Task: estimate the PBEsol+DMFT result for Nb6SbAl (Pm-3).
Answer: calculated band-gap energy 0.00 eV